Calculations on monoclinic AlNbO4 in C2/m (+0.5% uniaxial strain along [100]) with RPBE yield a calculated band gap of 3.7 eV.